Compound, Symmetry, System, Functional, Remark, Electron affinity [eV], lab value
β-KBH4(001) surface, -, slab thickness = 13.0 Å, LDA, -, 1.33, -
SrMgGe, Pnma, "(001) surface, 8.5 Å film", r2SCAN+D3(BJ), -, 2.16, -
monoclinic ScNbO4(100) surface, C2/m, slab thickness = 12.3 Å, r2SCAN, -, 4.39, -
Pb4S3Se, P21/m, "(001) surface, 11.9 Å film", N12-SX, -, 2.71, -
orthorhombic V2Cr2GaSe8(110) surface, Imm2, slab thickness = 5.0 Å, HSE06, doubtful: this k-mesh is coarse for a metal, 5.09, -
monoclinic In2B2As3Sb(010) surface, Cm, slab thickness = 3.7 Å, EV93, -, 3.53, -
BiSbTe3, Pmn21, "sheet, 2 layers", HISS, -, 4.08, -
ZnSe, R3m, "(11-20) surface, 6.0 Å film", LDA, -, 3.77, "ZnSe (cubic, F-43m): electron affinity 4.09 eV"
orthorhombic BaHfSe3(001) surface, Cmcm, slab thickness = 10.4 Å, PBEsol, -, 3.61, -
HfSSe, -, two-dimensional crystal, EV93, -, 4.56, -
orthorhombic KAuSe(010) surface, Cmcm, slab thickness = 12.2 Å, HSE12s, -, 2.23, -
monoclinic RbTlS(110) surface, C2/m, slab thickness = 12.6 Å, PBEsol, -, 2.28, -